Computed values

Q: What does rev-vdW-DF2 give for a 2D sheet of rhombohedral ordered In0.5Ga0.5S0.5Se0.5 [R3m] (layer count 4) (remark: doubtful)?
A: The E_vac − E_CBM is 6.03 eV.

Q: What does PBE+D3(BJ) give for a 2D sheet of monoclinic W2MoS4Se2 [Cm] (1L) (remark: doubtful)?
A: The E_vac − E_CBM is 4.04 eV.

Q: What does SCAN give for a 2D sheet of Bi2Te3?
A: The E_vac − E_CBM is 4.45 eV.

Task: estimate the PBEsol+D3(BJ) result for a 2D sheet of trigonal ordered In0.5Ga0.5Se0.5Te0.5 [P3m1] (layer count 4) (remark: doubtful).
Answer: E_vac − E_CBM 4.39 eV

Q: What does PBEsol+D3(BJ) give for the (001) surface of KNaTe [Pnma] (18.7 Å film)?
A: The E_vac − E_CBM is 1.79 eV.

Task: estimate the HSE06@PBE result for the (010) face of monoclinic ordered GeS0.25Se0.25Te0.5 [Cm] (film thickness 10.0 Å).
Answer: E_vac − E_CBM 3.92 eV

Q: What does HSE06+D3(BJ) give for the (10-11) face of ilmenite-type NaNbO3 (film thickness 4.5 Å)?
A: The E_vac − E_CBM is 2.15 eV.

Task: estimate the PBEsol result for the (100) face of orthorhombic Al2GaPAs2 [Imm2] (film thickness 5.9 Å).
Answer: E_vac − E_CBM 5.11 eV

Experimentally, SnO (P4/nmm) has an electron affinity of 3.8 eV (printed film about 4 nm thick, UPS).
Q: What does PBE+D3(BJ) give for a 2D sheet of alpha-SnO [P4/nmm] (layer count 2)?
A: The E_vac − E_CBM is 3.48 eV.

Q: What does PBE give for the (11-20) face of trigonal Si2CGe [P3m1] (film thickness 3.5 Å)?
A: The E_vac − E_CBM is 4.19 eV.

Q: What does PBE give for a neutral W vacancy in a sheet of WS2 (36-atom cell)?
A: The E_vac − E_CBM is 5.37 eV.

Q: What does PBE+D3(BJ) give for a sheet of Janus SnSSe [P3m1] (3 layers) (remark: doubtful)?
A: The E_vac − E_CBM is 5.71 eV.

Task: estimate the optB88-vdW result for a 2D sheet of rhombohedral GeSb2Te4 [R3m] (layer count 2) (remark: doubtful).
Answer: E_vac − E_CBM 5.20 eV

Task: estimate the LDA result for a 2D sheet of monoclinic BiSbSe2Te [P2/m] (1L).
Answer: E_vac − E_CBM 4.84 eV

Task: estimate the PBEsol result for the (100) face of perovskite YCrO3 (film thickness 8.3 Å) (remark: not the ground state).
Answer: E_vac − E_CBM 3.60 eV

Task: estimate the vdW-DF-cx result for a 2D sheet of monoclinic HfSnS4 [C2/m] (1L).
Answer: E_vac − E_CBM 6.33 eV